Calculated properties

Compound, Theory, Remark, Result
a-In-Ga-Zn-O with an In:Ga:Zn atomic ratio of 1:3:2, hybrid DFT (HSE06), a learned potential made the glass, share of the lowest empty state on In 13 %; share of the lowest empty state on Ga 20 %; share of the lowest empty state on Zn 16 %; share of the lowest empty state on O 51 %
a-In-Ga-Zn-O with an In:Ga:Zn atomic ratio of 1:3:6, hybrid DFT (HSE06), a learned potential made the glass, share of the lowest empty state on In 9 %; share of the lowest empty state on Ga 13 %; share of the lowest empty state on Zn 31 %; share of the lowest empty state on O 48 %
amorphous In-Ga-Zn oxide (In:Ga:Zn = 2:1:2), hybrid DFT (HSE06), a learned potential made the glass, share of the lowest empty state on In 26 %; share of the lowest empty state on Ga 7 %; share of the lowest empty state on Zn 17 %; share of the lowest empty state on O 50 %
a-In-Al-Zn-O with an In:Al:Zn atomic ratio of 1:1:1, hybrid DFT (HSE06), a learned potential made the glass; not checked against measurements, share of the lowest empty state on In 27 %; share of the lowest empty state on Al 6 %; share of the lowest empty state on Zn 15 %; share of the lowest empty state on O 52 %
a-In-Ga-Zn-O with an In:Ga:Zn atomic ratio of 2:1:3, hybrid DFT (HSE06), a learned potential made the glass, share of the lowest empty state on In 23 %; share of the lowest empty state on Ga 6 %; share of the lowest empty state on Zn 22 %; share of the lowest empty state on O 49 %
amorphous InGaZnO4 (cooled at 270 K/ps), hybrid DFT (HSE06), a learned potential made the glass, share of the lowest empty state on In 23 %; share of the lowest empty state on Ga 12 %; share of the lowest empty state on Zn 14 %; share of the lowest empty state on O 51 %